Formula	Symmetry	System	Theory	Remark	Ionisation energy [eV]
Lu2CCl2	R-3m	sheet, 2 layers	r2SCAN meta-GGA	-	5.86
ordered Rb0.5Li0.5Cl	#129	(1 0 0) face, film thickness 7.1 Å	DFT (PBEsol)	-	6.29
ordered Mg0.5Hg0.5I	#166	(11-20) face, film thickness 8.2 Å	sX-LDA	doubtful: the cells may differ in a second way, such as a distortion that only some of them made, so their differences needn't come from the stated change	5.38
ordered GaP0.75Sb0.25	#8	(0 1 0) face, film thickness 5.9 Å	DFT (PBEsol)	-	5.16
LaY4P5	Immm	(100) surface, 8.0 Å film	r2SCAN meta-GGA	-	3.77
ordered Ga0.6Al0.4Sb	#5	(1 0 0) face, film thickness 19.4 Å	HSE06 hybrid DFT	-	5.19
Ti2Hf3S5Se5	#8	atomically thin sheet, number of layers: 2	rVV10	-	5.67
ordered PtSe1.8Te0.2	#8	atomically thin sheet, number of layers: 2	DFT-LDA	doubtful	5.24
TlF	#59	(0 1 0) face, film thickness 17.8 Å	r2SCAN meta-GGA	-	5.50
FeSeS	#198	(0 0 1) face, film thickness 8.3 Å	r2SCAN meta-GGA	-	5.09
aragonite CaCO3	-	(0 0 1) face, film thickness 7.9 Å	MS-PBEl	-	5.02
ZrSSe	-	atomically thin sheet	BLYP	doubtful	5.44
GaIn2P2Sb	#8	(0 1 0) face, film thickness 6.3 Å	SCAN+rVV10	-	5.15
Hf4S7Se	Cm	sheet, 1 layer	rev-vdW-DF2	-	6.46
HgPtCs2Br6	#139	(1 0 0) face, film thickness 3.9 Å	r2SCAN meta-GGA	-	5.59
CaLaAsSe	R3m	(11-20) surface, 6.4 Å film	HSE06 hybrid DFT	-	3.78
In2NaI3	#71	(0 0 1) face, film thickness 14.3 Å	HSE06 hybrid DFT	-	5.35
IrBaGeO6	#149	(11-20) face, film thickness 10.2 Å	r2SCAN meta-GGA	not the ground state	6.25
β-PbO2	P42/mnm	(001) surface, 3.4 Å film	optPBE-vdW	-	8.02
PbSn2Te3	Immm	(100) surface, 4.5 Å film	WC	-	4.49
Ga2Te5	Cmc21	sheet, 1 layer	DFT-LDA	-	4.93
RaO	#194	(11-20) face, film thickness 15.5 Å	HSE06 hybrid DFT	-	2.67
CrAlF6	R-3	(11-20) surface, 7.4 Å film	r2SCAN meta-GGA	-	8.40
Cd4ZnS4Se	R3m	(11-20) surface, 6.1 Å film	HSE06 hybrid DFT	-	6.42
HgCu2SiSeTe3	#8	(0 1 0) face, film thickness 8.5 Å	DFT (PBEsol)	doubtful: the cells may differ in a second way, such as a distortion that only some of them made, so their differences needn't come from the stated change	5.18
Ga4InP2As3	#119	(1 0 0) face, film thickness 8.0 Å	r²SCAN+D4	-	5.27
Zn2MgS3	#44	(0 1 0) face, film thickness 17.4 Å	WC	-	6.41
O'3-NiNaO2	-	(1 0 0) face, film thickness 10.0 Å	r2SCAN meta-GGA	-	5.83
MnK2I5	#107	(1 0 0) face, film thickness 4.2 Å	HSE06 hybrid DFT	-	6.46
Bi2CaF8	#139	(1 0 0) face, film thickness 8.4 Å	DFT (PBEsol)	-	8.21
CdAg2SiS3Se	#8	(0 1 0) face, film thickness 15.7 Å	MS0	-	6.03
GaIn3PSb3	#160	(11-20) face, film thickness 4.4 Å	DFT (PBEsol)	-	4.95